DFT results

Crystal; Symmetry; Case; Theory; Remark; Result
Co6BSi2; P-62m, No. 189; -; GGA-PBEsol; -; E_form -0.41 eV atom⁻¹
MoIr2(001) slab; I41/amd, No. 141; film 17.3 angstroms in thickness; vdW-DF-cx; -; near-Fermi-level density of states (DOS, window half-width ≈ 0.2 eV) 0.807 states/eV per atom
MgY2F8(001) slab; C2/m, No. 12; film 12.9 angstroms in thickness; vdW-DF-cx; doubtful: it includes the strain energy of another functional's geometry; specific surface energy 0.86 J/m^2
actinium oxychloride(100) slab; P4/nmm, No. 129; film 10.5 angstroms in thickness; HSE; -; calculated E_gap 4.85 eV